Computed values

Cs2TlSb (100) (Imm2, No. 44), slab thickness = 13.8 Å
functional: r2SCAN+D3(BJ)-ATM+SOC
electron affinity: 1.56 eV

Rh4NiIn5 (110) (P4/mmm, No. 123), slab thickness = 4.4 Å
functional: r²SCAN
surface energy: 1.30 J/m2

Sc5S2 (C2/c, No. 15)
functional: HSE12s
density of states within about 0.4 eV of the Fermi level: 0.662 states/eV per atom

KV5S8 (C2/m, No. 12)
functional: r²SCAN
density of states within about 0.4 eV of the Fermi level: 0.372 states/eV per atom
spin polarisation near the Fermi level: 95.44 %
largest spin moment on one atom: 1.856 μB

Ir3Si (I4/mcm, No. 140)
functional: vdW-DF-cx
density of states within about 0.4 eV of the Fermi level: 0.607 states/eV per atom

In6CPN (P-1, No. 2)
functional: PET-MAD-S 1.6 (machine-learned potential)
shear modulus (Hill average): 19.81 GPa
Young's modulus (Hill average): 53.10 GPa
highest zone-centre vibration of the computed cell: 468.6 cm⁻¹
energy of mixing from In6CN2 and In6CP2 in the C2/m structure: 18.05 meV/atom
Poisson's ratio (Hill average): 0.340
longitudinal speed of sound in a polycrystal: 3.459 km/s

RbNdO2 (R-3m, No. 166)
functional: r²SCAN
computed band gap: 1.77 eV

rhombohedral BaTiO3, Ti-site Mg, 1-in-7 replacement
functional: HSE
computed widest gap near the Fermi level: 3.427 eV
computed gap between filled and empty levels: 0.000 eV
net spin moment of the cell: 2 μB
largest spin moment on one atom: 0.142 μB
experimental value: undoped BaTiO3 (tetragonal, P4mm): band gap = 3.3 eV

Hf5Sn3 (P63/mcm, No. 193)
functional: r2SCAN+D3(BJ)-ATM+SOC
density of states within about 0.4 eV of the Fermi level: 0.568 states/eV per atom

BaCu2GeS3Se (P1, No. 1), neutral vacancy on the Se sublattice, 32-atom supercell, referenced to the pure elements
functional: rev-vdW-DF2
remark: doubtful: it includes the strain energy of another functional's geometry
formation energy: 1.26 eV

Ta2W3Mo2 (R-3m)
functional: PET-OMat-S (machine-learned potential)
formation energy: -0.12 eV/atom

Sc3Ga2N5 (Immm), (001) surface, 7.7 Å film
functional: r²SCAN
surface energy: 2.81 J/m2